TiVO4 in Cm by r²SCAN+U and HSE06 → maximum e33 over all directions 1.36 C m⁻², longitudinal d_max 7.8 pC/N, largest shear component of the piezoelectric strain tensor 18.7 pC/N, magnitude of dh 4.6 pC/N, largest longitudinal open-circuit electric field per unit uniaxial stress 33.3 mV m/N, largest electromechanical coupling k_t² 1.8 %
ZnO in P63mc by r²SCAN → maximum e33 over all directions 1.06 C m⁻², longitudinal d_max 8.3 pC/N, largest shear component of the piezoelectric strain tensor 13.9 pC/N, magnitude of dh 0.0 pC/N, largest longitudinal open-circuit electric field per unit uniaxial stress 86.3 mV m/N, largest electromechanical coupling k_t² 5.4 %
PtScTaO6 in P42nm by r²SCAN → maximum e33 over all directions 0.50 C m⁻², longitudinal d_max 2.0 pC/N, largest shear component of the piezoelectric strain tensor 4.1 pC/N, magnitude of dh 2.0 pC/N, largest longitudinal open-circuit electric field per unit uniaxial stress 12.1 mV m/N, largest electromechanical coupling k_t² 0.5 %
P-Cu2MoS4 by r²SCAN+rVV10 and r²SCAN → maximum e33 over all directions 0.06 C m⁻², longitudinal d_max 2.1 pC/N, largest shear component of the piezoelectric strain tensor 3.7 pC/N, magnitude of dh 0.0 pC/N, largest longitudinal open-circuit electric field per unit uniaxial stress 36.0 mV m/N, largest electromechanical coupling k_t² 0.1 %
Ca2Mn2Si4O11(OH)4·2H2O in C2 by r²SCAN+U and HSE06 → maximum e33 over all directions 0.16 C m⁻², longitudinal d_max 1.8 pC/N, largest shear component of the piezoelectric strain tensor 3.3 pC/N, magnitude of dh 0.7 pC/N, largest longitudinal open-circuit electric field per unit uniaxial stress 29.2 mV m/N, largest electromechanical coupling k_t² 0.3 %
MgCr2Ge4O12 in C2 by r²SCAN+U and HSE06 → maximum e33 over all directions 0.42 C m⁻², longitudinal d_max 6.8 pC/N, largest shear component of the piezoelectric strain tensor 19.5 pC/N, magnitude of dh 2.6 pC/N, largest longitudinal open-circuit electric field per unit uniaxial stress 80.4 mV m/N, largest electromechanical coupling k_t² 1.2 %
Au2BaS3SeSi in P1 by r²SCAN+rVV10 and r²SCAN → maximum e33 over all directions 0.17 C m⁻², longitudinal d_max 7.3 pC/N, magnitude of dh 2.0 pC/N, largest longitudinal open-circuit electric field per unit uniaxial stress 66.7 mV m/N, largest electromechanical coupling k_t² 0.5 %, maximum thickness-shear electromechanical coupling coefficient k² 1.7 %
SiTe in Cmc21 by r²SCAN+rVV10 and r²SCAN → maximum e33 over all directions 0.40 C m⁻², longitudinal d_max 8.4 pC/N, largest shear component of the piezoelectric strain tensor 21.7 pC/N, magnitude of dh 9.1 pC/N, largest longitudinal open-circuit electric field per unit uniaxial stress 63.1 mV m/N, largest electromechanical coupling k_t² 1.2 %
Cu2WTe4 in I-42m by r²SCAN+rVV10 and r²SCAN → maximum e33 over all directions 0.05 C m⁻², longitudinal d_max 2.0 pC/N, largest shear component of the piezoelectric strain tensor 6.0 pC/N, magnitude of dh 0.0 pC/N, largest longitudinal open-circuit electric field per unit uniaxial stress 20.8 mV m/N, largest electromechanical coupling k_t² 0.0 %
Dy3FeGaS7 in P63 by r²SCAN and HSE06 → maximum e33 over all directions 1.00 C m⁻², longitudinal d_max 12.1 pC/N, largest shear component of the piezoelectric strain tensor 12.8 pC/N, magnitude of dh 4.8 pC/N, largest longitudinal open-circuit electric field per unit uniaxial stress 78.5 mV m/N, largest electromechanical coupling k_t² 6.0 %
Cd7MgTe8 in F-43m by r²SCAN+rVV10 and r²SCAN → maximum e33 over all directions 0.12 C m⁻², longitudinal d_max 3.0 pC/N, largest shear component of the piezoelectric strain tensor 5.3 pC/N, magnitude of dh 0.0 pC/N, largest longitudinal open-circuit electric field per unit uniaxial stress 34.2 mV m/N, largest electromechanical coupling k_t² 0.2 %
S8V9 in P1 by r²SCAN+U and HSE06 → maximum e33 over all directions 1.81 C m⁻², longitudinal d_max 21.5 pC/N, largest shear component of the piezoelectric strain tensor 37.8 pC/N, magnitude of dh 6.6 pC/N, largest longitudinal open-circuit electric field per unit uniaxial stress 68.6 mV m/N, largest electromechanical coupling k_t² 8.5 %
Na4Al3Si3O12I in P-43n by r²SCAN → maximum e33 over all directions 0.33 C m⁻², longitudinal d_max 4.6 pC/N, largest shear component of the piezoelectric strain tensor 8.0 pC/N, magnitude of dh 0.0 pC/N, largest longitudinal open-circuit electric field per unit uniaxial stress 95.2 mV m/N, largest electromechanical coupling k_t² 2.1 %
IrSe4Ta in Cm by r²SCAN+rVV10 and r²SCAN → maximum e33 over all directions 0.30 C m⁻², largest electromechanical coupling k_t² 0.5 %, maximum thickness-shear electromechanical coupling coefficient k² 1.3 %, maximum e31,f 0.50 C m⁻², max. energy harvesting FoM 1.1 GPa
NiO6Sc2Ti in R3 by r²SCAN+U and HSE06 → maximum e33 over all directions 1.56 C m⁻², longitudinal d_max 6.4 pC/N, largest shear component of the piezoelectric strain tensor 5.3 pC/N, magnitude of dh 5.6 pC/N, largest longitudinal open-circuit electric field per unit uniaxial stress 34.8 mV m/N, largest electromechanical coupling k_t² 5.1 %
BeH4NO4P in Pna21 by r²SCAN → maximum e33 over all directions 0.30 C m⁻², longitudinal d_max 2.4 pC/N, magnitude of dh 3.0 pC/N, largest longitudinal open-circuit electric field per unit uniaxial stress 42.4 mV m/N, largest electromechanical coupling k_t² 1.2 %, maximum thickness-shear electromechanical coupling coefficient k² 1.2 %